Simulation summary

When the reaction Ru(dmbd)(CO)3* + O* → Ru(dmbd)(CO)2* + CO2* on Ru(0001) precovered with 5.0 O per nm² (1.59 nm² cell, dmbd: 2,3-dimethylbutadiene) is calculated with optB88-vdW//rev-vdW-DF2 (remark: the same calculation in rev-vdW-DF2 missed its lab check on clean surfaces' barriers; only an estimate, as no saddle converged), the reaction barrier referenced to the separately adsorbed reactants is 1.79 eV. We ran r2SCAN+rVV10//rev-vdW-DF2 on the reaction NH3* + I* → NH2* + HI* on Mo(321) (remark: the same calculation in rev-vdW-DF2 missed its lab check) and found that its reaction barrier referenced to the separately adsorbed reactants is 1.60 eV. We ran rev-vdW-DF2 on Ir(CH₂CHCH₂)(ad) + H(ad) → Ir(ad) + CH₃CHCH₂(ad) on Ir(111) (remark: this method missed its lab check; the saddle is only one stage's, and another may be higher; DFT didn't follow the whole path) and found that its reaction barrier referenced to the separately adsorbed reactants is 1.58 eV. When the reaction CH3CH2OH* + F* → CH3CH2O* + HF* on Rh(111) is calculated with RPBE//rev-vdW-DF2 (remark: a lower minimum lies just before the saddle; the top lies below the separated reactants or products), the reaction barrier referenced to the separately adsorbed reactants is -0.05 eV. When Al(CH₃)₃* + TiCl₄* -> Al(CH₃)₃Cl* + TiCl₃* on γ-TiAl(110) with Al termination is calculated with RPBE//rev-vdW-DF2 (remark: only an estimate, as no saddle converged; further bonds break past the saddle), the reaction barrier referenced to the separately adsorbed reactants is 1.74 eV.